Crystal  Symmetry  Method  Result
BaUO₃  Imma  r2SCAN+U  NN U–O separation 2.26 Å; NN Ba–O separation 2.70 Å
TaNb₂Sn  P4₂/mmc  r²SCAN  absorption cross section per unit volume of a small sphere in water from 400 to 700 nm 11 μm²/μm³; absorption cross section per unit volume of a small sphere in water from 700 to 1350 nm 4.6 μm²/μm³